Calculated properties

formula & system & functional & remark & result \\
\hline
a-HfO$_2$ with F coverage of 6.7 nm⁻² & C atom (bonded to 3 H and Si; one of 2 alike) of intact adsorbed SiMe2(NMe2)2, adsorption density 0.84 nm⁻² & HSE06 ΔSCF on r2SCAN+rVV10 geometries & its lab check passed, but had no case like this; one small patch, and a learned potential made the glass; the surface is metastable, as it has a lower form & C 1s BE (vs. E$_{vac}$ of the adsorbate-free surface, one-point calibration to experiment) 290.58 eV \\
(101) face of alpha-cristobalite (SiO$_2$) bearing 4.9 OCH$_3$ groups per square nanometer & C atom (in CH3; bonded to 3 H, and to C of the surface) of reacted AlMe2Cl (split into CH3AlCl (on O) and C2H6 (with CH3 from the slab, with no bond to the surface)), adsorption density 0.61 nm⁻² & r2SCAN ΔSCF on r2SCAN+rVV10 geometries & its lab check passed, but had no case like this; other products may be lower & C 1s BE (vs. E$_{vac}$ of the adsorbate-free surface, one-point calibration to experiment) 289.00 eV \\
bare Cu(100) & C atom (in C5MoO5; bonded to O and Mo, and to Cu of the surface; one of 4 alike) of reacted Mo(CO)6 (split into C5MoO5 (on Cu) and CO (on Cu)), coverage 0.99 per nm² & PBEsol ΔSCF on r2SCAN+rVV10 geometries & its lab check passed, but had no case like this; other products may be lower & C 1s core-level binding energy relative to E$_F$ (calibrated against one experimental peak) 286.03 eV \\
β-Si3N4(0001) with 6.0 OH and 6.0 NH per nm² & C atom (bonded to 2 H, C and Ga; one of 3 alike) of intact adsorbed GaEt3, coverage 0.67 per nm² & HSE06 ΔSCF on r2SCAN+rVV10 geometries & its lab check passed, but had no case like this; the surface is metastable, as it has a lower form & C 1s BE (vs. E$_{vac}$ of the adsorbate-free surface, one-point calibration to experiment) 288.63 eV \\
hydroxylated β-Ga2O3(010), with 5.8 terminal OH and 5.8 bridging OH per nm² & C atom (in CHO2; bonded to H and 2 O) of reacted HCOOH (split into CHO2 (on Ga) and H (on O)), coverage 0.73 per nm² & r2SCAN ΔSCF on r2SCAN+rVV10 geometries & its lab check passed, but had no case like this; other products may be lower; less sure, as electrons probably drifted into a level that the hole pulls down & C 1s BE (vs. E$_{vac}$ of the adsorbate-free surface, one-point calibration to experiment) 293.78 eV \\
(0001) face of wurtzite-structure ZnO after hydroxylation, carrying 5.6 OH bridges per nm² & C atom (in CH4GaO; bonded to 3 H and Ga) of the adsorbed product of the step O-GaMe2* + H2O → O-GaMe(OH)* + CH4 (earlier: GaMe3 binds at O-H and loses Me as CH4), adsorption density 0.92 nm⁻² & r2SCAN ΔSCF on r2SCAN+rVV10 geometries & its lab check passed, but had no case like this; the slab has an unscreened polarization field; the slab's own field lowers the top's lines by roughly 0.2 eV against the substrate's; the product may have lower forms & C 1s BE (vs. E$_{vac}$ of the adsorbate-free surface, one-point calibration to experiment) 287.53 eV \\
pristine aluminum (111) substrate & C atom (in C5O5W; bonded to O and W; one of 5 alike) of the adsorbed product of the step W(CO)6 → W(CO)5* + CO*, adsorption density 0.91 nm⁻² & RPBE ΔSCF on r2SCAN+rVV10 geometries & its lab check passed, but had no case like this; the product may have lower forms & C 1s core-level binding energy relative to E$_F$ (calibrated against one experimental peak) 286.05 eV \\
hydroxylated monoclinic ZrO2(-111), with 4.5 bridging OH per nm² & C atom (bonded to H and 2 C; one of 5 alike) of intact adsorbed PhSH, coverage 0.75 per nm² & PBEsol ΔSCF on r2SCAN+rVV10 geometries & its lab check passed, but had no case like this; at best metastable, as a reacted form is lower & C 1s BE (vs. E$_{vac}$ of the adsorbate-free surface, one-point calibration to experiment) 289.69 eV \\
Al$_2$O$_3$ (amorphous, 7.2 surface OH per nm²) & C atom (in a molecule with no bond to the surface; bonded to H, 2 C and Ru; C-C 1.44 to 1.52 Å, C-Ru 2.15 Å; one of 4 alike) of intact adsorbed (benzene)(1,3-cyclohexadiene)ruthenium, adsorption density 0.90 nm⁻² & PBEsol ΔSCF on r2SCAN+rVV10 geometries & its lab check passed, but had no case like this; one small patch, and a learned potential made the glass; the surface is metastable, as it has a lower form & C 1s BE (vs. E$_{vac}$ of the adsorbate-free surface, one-point calibration to experiment) 288.75 eV \\
bare Ru(0001) & C atom (bonded to H, 2 C and Mo, and to Ru of the surface; C-C 1.47 Å, C-Mo 2.41 Å, C-surface Ru 2.25 Å) of intact adsorbed Mo(C6H6)2, coverage 0.99 per nm² & PBEsol ΔSCF on r2SCAN+rVV10 geometries & its lab check passed, but had no case like this; partly dissociated, with a bond stretched by over 18%; at best metastable, as a reacted form is lower & C 1s core-level binding energy relative to E$_F$ (calibrated against one experimental peak) 284.46 eV \\
pristine rhodium (111) substrate & C atom (bonded to 2 H, N and C) of intact adsorbed HNEtMe, adsorption density 1.01 nm⁻² & PBEsol ΔSCF on r2SCAN+rVV10 geometries & its lab check passed, but had no case like this & C 1s core-level binding energy relative to E$_F$ (calibrated against one experimental peak) 285.59 eV \\
pristine iridium (111) substrate & C atom (bonded to H and 2 C; one of 2 alike) of intact adsorbed (1,5-cyclooctadiene)(ethylcyclopentadienyl)iridium, adsorption density 0.63 nm⁻² & r2SCAN ΔSCF on r2SCAN+rVV10 geometries & its lab check passed, but had no case like this; partly dissociated, with a bond stretched by over 18%; a charge-transfer final state, so the main line may lie higher & C 1s core-level binding energy relative to E$_F$ (calibrated against one experimental peak) 283.48 eV \\